DFT results

[r2SCAN+rVV10] Sr2SnBi4 (I4/mmm): zz component of the Sr electric-field-gradient tensor in its principal axis system = 2.79 ×10²¹ V/m², ηQ(Sr) = 0.15, absolute value of eQV_zz/h at the strontium nucleus = 20.6 MHz, maximum strontium nuclear quadrupole resonance (NQR) frequency = 3.42 MHz, zz component of the Sn electric-field-gradient tensor in its principal axis system = 19.0 ×10²¹ V/m², ηQ(Sn) = 0.00
[r2SCAN+U] AlCrWO6 (P-31c): O 2p electron count per atom (filled states) = 5.0, centroid of the occupied O 2p PDOS (E_VBM = 0) = -3.24 eV
[r2SCAN] Ca3Ga2Si2 (Immm): average volume per atom = 24 Å³ per atom
[r2SCAN+rVV10] Cm2SnI2 (P-3m1): electron effective mass m* = 0.36 m_0
[r2SCAN] CeAm2N3 (Immm): Ce 5d electron count per atom (filled states) = 1.6, band center ε_5d − EF of occupied Ce states = -2.78 eV, Ce 4f electron count per atom (filled states) = 0.9, band center ε_4f − EF of occupied Ce states = -1.34 eV, Am 6d electron count per atom (filled states) = 1.4, band center ε_6d − EF of occupied Am states = -2.64 eV
[r2SCAN] BaCmF5 (C2/c): formation energy per atom = -4.2 eV per atom
[r2SCAN+rVV10] C30H20Cd3N14S12 (P-1): formation energy per atom = 0.0 eV per atom
[r2SCAN+U] BaTaV2O8 (P1): Ba 5p electron count per atom (filled states) = 5.9, centroid of the occupied Ba 5p PDOS (E_VBM = 0) = -12.97 eV, Ta 5d electron count per atom (filled states) = 2.3, centroid of the occupied Ta 5d PDOS (E_VBM = 0) = -6.17 eV, V 3d electron count per atom (filled states) = 3.0, centroid of the occupied V 3d PDOS (E_VBM = 0) = -5.14 eV
[r2SCAN] MnRhAs2 (Pmc21): As 4p electron count per atom (filled states) = 3.6, band center ε_4p − EF of occupied As states = -4.31 eV
[r2SCAN] La2Mg4FePt (Amm2): abs(m_spin) on Fe (SOC) = 2.73 μB, total spin moment (SOC included) = 2.18 μB per formula unit
[r2SCAN] VRh2Pt8 (C2/m): mean atoms-in-molecules (AIM) basin volume for V = 8.8 Å3, mean atoms-in-molecules (AIM) basin volume for Rh = 13.7 Å3, mean atoms-in-molecules (AIM) basin volume for Pt = 15.9 Å3
[r2SCAN+rVV10] Sc2H2Br3Cl (P3m1): conduction-band density-of-states effective mass = 8.0 m_0, effective conduction band density of states (300 K) = 5.6e+20 cm⁻³, splitting between the lowest and second-lowest conduction bands = 0.00 eV, hole eff. mass = 1.4 m_0, valence-band density-of-states effective mass = 2.1 m_0, effective density of states for holes at T = 300 K = 7.6e+19 cm⁻³